Calculated properties

Formula, Symmetry, Theory, Result
LaTiSb3, "Pbcm, No. 57", r2SCAN+rVV10, electric field gradient V_zz at La -3.88 ×10²¹ V/m²; EFG asymmetry (La) 0.62; modulus of the lanthanum nuclear quadrupole coupling e²Qq/h 19.3 MHz; highest zero-field quadrupole resonance frequency of the La nuclei 3.98 MHz; electric field gradient V_zz at Ti -3.29 ×10²¹ V/m²; EFG asymmetry (Ti) 0.14
NaRa4Bi3O12, "Im-3m, No. 229", DFT (r2SCAN), 6s-projected electron count per Bi site in the occupied bands 1.0; VBM-referenced center of mass of the occupied Bi 6s partial DOS -8.36 eV; 6p-projected electron count per Bi site in the occupied bands 1.1; VBM-referenced center of mass of the occupied Bi 6p partial DOS -3.58 eV; 2p-projected electron count per O site in the occupied bands 5.1; VBM-referenced center of mass of the occupied O 2p partial DOS -1.35 eV
YSc2MgZn4, "R-3m, No. 166", DFT (r2SCAN), Im ε_inter at ħω = 3 eV 13; Im ε_inter at ħω = 5 eV 7.7
ZnSiP, "C2/m, No. 12", DFT (r2SCAN), shear modulus μ 39.4 GPa; Young's modulus 99.5 GPa; Poisson's ratio (μ) 0.26; mass density 3.61 g/cc; bulk modulus −V(∂P/∂V) 66.0 GPa; universal anisotropy 2.7
Ru2AuGa3, "P4/mmm, No. 123", DFT (r2SCAN), average QTAIM atomic volume of Ru 16.5 Å^3; average QTAIM atomic volume of Au 19.6 Å^3; average QTAIM atomic volume of Ga 11.3 Å^3
scheelite-type barium tungstate, -, DFT (r2SCAN), in-plane (ab) hole effective mass 3.6 mₑ; hole effective mass along [001] 9.3 mₑ
ScRu4Ga3, "Pmmm, No. 47", DFT (r2SCAN), electric field gradient V_zz at Sc 0.69 ×10²¹ V/m²; EFG asymmetry (Sc) 0.26; modulus of the scandium nuclear quadrupole coupling e²Qq/h 3.69 MHz; highest zero-field quadrupole resonance frequency of the Sc nuclei 0.786 MHz
Sc6SbSe5, "C2/m, No. 12", DFT (r2SCAN), real part ε_1 of the complex permittivity for 633 nm light 0.04; imaginary permittivity ε″ at 633 nm 2.9
SrMnTeO6, "P312, No. 149", r2SCAN+U shifted to the HSE06 gap, direct absorption onset at α = 1 μm⁻¹ 4.33 eV; computed absorption onset relative to the band gap 0.08 eV; direct absorption onset at α = 10 μm⁻¹ 4.48 eV; α_dir(589 nm) 0.00 per μm; photovoltaic efficiency limit of a 0.5 μm film from direct optical transitions 0.0 %
AgGaSeS, Cc, DFT (r2SCAN), shear modulus μ 18.6 GPa; Young's modulus 50.7 GPa; Poisson's ratio (μ) 0.36; mass density 5.19 g/cc; bulk modulus −V(∂P/∂V) 60.3 GPa; universal anisotropy 0.79
TlAgMgCl4, "P2_1/m, No. 11", r2SCAN+rVV10, mean Bader charge on thallium atoms 0.78 e; mean Bader charge on silver atoms 0.59 e; mean Bader charge on magnesium atoms 1.72 e; mean Bader charge on chlorine atoms -0.77 e
Sc3Hf5As8, "R-3m, No. 166", DFT (r2SCAN), band center ε_4p − E_F of occupied As states -4.01 eV